DFT results

* LaYO3 (P3m1), (0001) plane strained biaxially by -2.25%: SCAN calculated energy band gap 4.60 eV
* Pb5Te3SSe (Cm): DFT (PBEsol) bulk modulus K 48 GPa
* SiSTe (R-3m): rVV10 lowest q = 0 optical phonon frequency ν_opt (minus sign if imaginary) 23.47 cm^-1
* chalcopyrite CuAlS2, (110) plane strained biaxially by +3%: r2SCAN meta-GGA elastic strain energy 16.34 meV atom⁻¹, mean in-plane stress σ∥ (positive = tensile) 4.649 GPa
* ZrNiAgAl (P-3m1): HSE06 hybrid DFT formation energy from the elements -0.39 eV per atom
* InSbSSe2 (P3m1): r2SCAN+D3(BJ) (remark: without LO-TO splitting) highest-frequency Γ mode without LO–TO splitting 232 cm^-1
* LuRhAu2 (P4/mmm): HISS D(E) averaged from about 0.2 eV below to about 0.2 eV above EF 0.122 states/eV per atom
* Sr2Cu2MgO2Se2 (I4/mmm): MACE-MPA-0+D3(BJ) (machine-learned potential) formation energy from the elements -1.80 eV per atom